Computed values

We ran PBEsol on CaIrB in P42/mmc and found that its net magnetization is 0.0 Bohr magnetons per atom.
We ran PBE0 on La2GaAlO6 in R-3 and found that its net magnetization is 0.0 Bohr magnetons per atom.